DFT results

TMS-capped α-cristobalite SiO2(101) (2.4 OTMS/nm², 2.4 OH/nm²), etch step (*O)Si(CH3)3 + FNO(g) → (*O)SiF(CH3)2 + CH3(NO)(g) (FNO replacing CH3), cell area 1.63 nm²
functional: transition-state theory on rev-vdW-DF2//r2SCAN+rVV10
remark: r2SCAN+rVV10 missed its lab check on barriers; a lower path may exist
log10 of the rate of crossing the barrier in s⁻¹ (from the gas at 1 Torr, per free site, 25 °C): -19.2
log10 of the rate of crossing the barrier in s⁻¹ (from the gas at 1 Torr, per free site, 250 °C): -10.8
log10 of the rate of crossing the barrier in s⁻¹ (from the gas at 1 Torr, per free site, 600 °C): -6.1
log10 of the rate constant of crossing the barrier in s⁻¹ (from the adsorbed state, 25 °C): -10.4

H-terminated Si(110), reaction GaCl3(g) + H* → GaCl2* + HCl(g) (exchange with a surface group; the two bonds swap partners) at a surface Si atom, surface supercell of 1.25 nm²
functional: transition-state theory on RPBE//r2SCAN+rVV10
remark: not checked against measurements; a higher saddle may lie on the way; other bonds change too
log10 of the rate of crossing the barrier in s⁻¹ (from the gas at 1 Torr, per free site, 400 °C): -10.9
log10 of the rate of crossing the barrier in s⁻¹ (from the gas at 1 Torr, per free site, 600 °C): -7.9
log10 of the rate of crossing the barrier in s⁻¹ (from the gas at 1 Torr, per free site, 800 °C): -5.9
log10 of the rate of crossing the barrier in s⁻¹ (from the gas at 1 Torr, per free site, 1000 °C): -4.5

clean Ge(3 ML)/Si(001)-(2×1), reaction SiH2Cl2(g) → SiHCl2* + H* (dissociative adsorption) at the two atoms of one dimer (bare Ge and bare Ge), surface supercell of 2.36 nm²
functional: transition-state theory on RPBE//r2SCAN+rVV10
remark: r2SCAN+rVV10 missed its lab check on barriers
log10 of the rate of crossing the barrier in s⁻¹ (from the gas at 1 Torr, per free site, 400 °C): -5.8
log10 of the rate of crossing the barrier in s⁻¹ (from the gas at 1 Torr, per free site, 600 °C): -4.1
log10 of the rate of crossing the barrier in s⁻¹ (from the gas at 1 Torr, per free site, 800 °C): -3.0
log10 of the rate of crossing the barrier in s⁻¹ (from the gas at 1 Torr, per free site, 1000 °C): -2.3

β-Si3N4(0001) with 6.0 NH2 and 6.0 NH per nm², reaction N-H* + Si2H6 → N-SiH3* + SiH4 (first ligand exchange), 1.50 nm² cell
functional: transition-state theory on ωB97M-V//r2SCAN+rVV10 with a CCSD(T) cluster correction
remark: r2SCAN+rVV10 missed its lab check on barriers
log10 of the rate of crossing the barrier in s⁻¹ (from the gas at 1 Torr, per free site, 100 °C): -12.9
log10 of the rate of crossing the barrier in s⁻¹ (from the gas at 1 Torr, per free site, 200 °C): -9.8
log10 of the rate of crossing the barrier in s⁻¹ (from the gas at 1 Torr, per free site, 300 °C): -7.8
log10 of the rate of crossing the barrier in s⁻¹ (from the gas at 1 Torr, per free site, 400 °C): -6.3
log10 of the rate constant of crossing the barrier in s⁻¹ (from the adsorbed state, 100 °C): -6.9
log10 of the rate constant of crossing the barrier in s⁻¹ (from the adsorbed state, 200 °C): -2.8

aminated monoclinic HfO2(001) surface carrying 3.8 μ-NH2 and 3.8 μ-OH groups per nm², etch step *Hf + *OH + HBr(g) → *Hf-Br + H2O(g) (HBr turning OH into H2O), cell area 1.06 nm²
functional: transition-state theory on HSE06-D3(BJ)//r2SCAN+rVV10
remark: not checked against measurements; a lower path may exist; the products lie above the transition state; the surface is metastable, as it has a lower form
log10 of the rate of crossing the barrier in s⁻¹ (from the gas at 1 Torr, per free site, 600 °C): 4.1
log10 of the rate constant of crossing the barrier in s⁻¹ (from the adsorbed state, 25 °C): 11.3
log10 of the rate constant of crossing the barrier in s⁻¹ (from the adsorbed state, 250 °C): 11.7
log10 of the rate constant of crossing the barrier in s⁻¹ (from the adsorbed state, 600 °C): 12.0

uncovered (110) surface of TiO2 in the rutile structure, etch step CF3I(g) → CF3 (on 1 O and 1 Ti) + I (on 1 Ti) (CF3I breaking its C-I bond), cell area 1.15 nm²
functional: transition-state theory on rev-vdW-DF2//r2SCAN+rVV10
remark: not checked against measurements; sensitive to the slab's thickness
log10 of the rate of crossing the barrier in s⁻¹ (from the gas at 1 Torr, per free site, 25 °C): -23.5
log10 of the rate of crossing the barrier in s⁻¹ (from the gas at 1 Torr, per free site, 250 °C): -12.7
log10 of the rate of crossing the barrier in s⁻¹ (from the gas at 1 Torr, per free site, 600 °C): -6.9
log10 of the rate constant of crossing the barrier in s⁻¹ (from the adsorbed state, 25 °C): -19.8
log10 of the rate constant of crossing the barrier in s⁻¹ (from the adsorbed state, 250 °C): -5.9
log10 of the rate constant of crossing the barrier in s⁻¹ (from the adsorbed state, 600 °C): 1.5

hydrogen-terminated AlN(000-1) surface, reaction H(g) + H* → H2(g) (abstraction by a radical) at a surface N atom, fractional H surface coverage 0.75, slab supercell with 1.00 nm² surface area per side
functional: transition-state theory on RPBE//r2SCAN+rVV10
remark: r2SCAN+rVV10 missed its lab check on barriers
log10 of the rate of crossing the barrier in s⁻¹ (from the gas at 1 Torr, per free site, 1100 °C): 4.7
log10 of the rate of crossing the barrier in s⁻¹ (from the gas at 1 Torr, per free site, 1350 °C): 4.8
log10 of the rate of crossing the barrier in s⁻¹ (from the gas at 1 Torr, per free site, 1600 °C): 5.0

H-passivated Si(001)-(2×1) with one C atom immediately below the reaction site, reaction BH3(g) + H* → BH2* + H2(g) (exchange with a surface group; the two bonds swap partners) at a surface Si atom, surface supercell of 2.36 nm²
functional: transition-state theory on ωB97M-V//r2SCAN+rVV10 with a CCSD(T) cluster correction
remark: not checked against measurements; a barrierless path may exist; a higher saddle may lie on the way; the saddle covers only a later part of the step; the saddle may be that of another motion
log10 of the rate of crossing the barrier in s⁻¹ (from the gas at 1 Torr, per free site, 400 °C): 4.7
log10 of the rate of crossing the barrier in s⁻¹ (from the gas at 1 Torr, per free site, 600 °C): 4.9

clean Ru(0001), reaction NH3 → NH2* + H* (dissociative adsorption), surface supercell of 1.01 nm²
functional: transition-state theory on r2SCAN+rVV10
remark: this method missed its lab check on barriers
log10 of the rate of crossing the barrier in s⁻¹ (from the gas at 1 Torr, per free site, 400 °C): 3.3
log10 of the rate constant of crossing the barrier in s⁻¹ (from the adsorbed state, 100 °C): -2.2
log10 of the rate constant of crossing the barrier in s⁻¹ (from the adsorbed state, 200 °C): 0.9
log10 of the rate constant of crossing the barrier in s⁻¹ (from the adsorbed state, 300 °C): 2.9
log10 of the rate constant of crossing the barrier in s⁻¹ (from the adsorbed state, 400 °C): 4.3

H-Ge(110) surface with each top Ge atom singly terminated, etch step (*Ge)(*GeH)2GeF + HCl(g) → (*Ge)(*GeH)GeClF + *GeH2 (HCl breaking the Ge-Ge chain bond), in-plane cell area of 1.36 nm²
functional: transition-state theory on rev-vdW-DF2//r2SCAN+rVV10
remark: r2SCAN+rVV10 missed its lab check on barriers
log10 of the rate of crossing the barrier in s⁻¹ (from the gas at 1 Torr, per free site, 25 °C): -20.6
log10 of the rate of crossing the barrier in s⁻¹ (from the gas at 1 Torr, per free site, 250 °C): -10.3
log10 of the rate of crossing the barrier in s⁻¹ (from the gas at 1 Torr, per free site, 600 °C): -4.7
log10 of the rate constant of crossing the barrier in s⁻¹ (from the adsorbed state, 25 °C): -16.1
log10 of the rate constant of crossing the barrier in s⁻¹ (from the adsorbed state, 250 °C): -3.8
log10 of the rate constant of crossing the barrier in s⁻¹ (from the adsorbed state, 600 °C): 2.7

fluorinated (10-10)-oriented wurtzite ZnO, fluorine areal density 11.9×10¹⁴ cm⁻², ligand transfer F* + SnCl4 → Cl* + SnFCl3, which hands Cl to a top Zn atom (originally bonded to 4 F and 1 O), cell area 1.34 nm²
functional: transition-state theory on r2SCAN+rVV10
remark: this method missed its lab check on barriers; a higher saddle may lie on the way; much of the barrier may be the way back from a partly reacted state; the products lie above the transition state; the surface is metastable, as it has a lower form
log10 of the rate of crossing the barrier in s⁻¹ (from the gas at 1 Torr, per free site, 250 °C): 4.4
log10 of the rate of crossing the barrier in s⁻¹ (from the gas at 1 Torr, per free site, 350 °C): 3.8
log10 of the rate constant of crossing the barrier in s⁻¹ (from the adsorbed state, 150 °C): 5.5
log10 of the rate constant of crossing the barrier in s⁻¹ (from the adsorbed state, 250 °C): 6.8
log10 of the rate constant of crossing the barrier in s⁻¹ (from the adsorbed state, 350 °C): 7.7